First-principles data

When PbIn2S4 [Pnma] is calculated with Boltzmann equation in r2SCAN+rVV10, the off-diagonal share of the lattice thermal conductivity at 300 K from r2SCAN Boltzmann transport is 37.88 %, the anisotropy factor κ_lat(max)/κ_lat(min) at T = 300 K from the BTE with the r2SCAN meta-GGA is 1.76, the minimum principal component of κph(300 K) from the BTE at the r²SCAN level is 0.61 W/(m·K), the r2SCAN BTE mode-averaged phonon linewidth normalized by frequency at 300 K is 6.04 % and the directionally averaged lattice thermal conductivity κL at 300 K from the r2SCAN phonon BTE is 0.76 W/(m·K).
We ran r2SCAN+U on rock-salt NiO and found that its calculated absorption onset relative to the band gap is 0.42 eV, its birefringence (λ = 589 nm) is 0.000 and its refractive index at 589 nm is 2.43. In experiments on it, the size of the birefringence is 0.003 (at 590 nm, thin layer, single antiferromagnetic domain below Néel temperature, optic axis [111], approximate) and the refractive index is 2.37 (at 670.8 nm).
When monoclinic LaYO2(O2) [Cm] is calculated with HSE06 hybrid DFT, the calculated minimum direct band gap is 5.55 eV, the theoretical density is 5.75 g/cm^3 and the energy above the convex hull of competing phases is 43 meV atom⁻¹.
When ideal β-cristobalite GaPO4 is calculated with DFT (PBEsol), the theoretical density is 2.42 g/cm^3 and the energy above the convex hull of competing phases is 76 meV atom⁻¹. As measured, GaPO4 (P3121) has a density of 3570 kg/m³.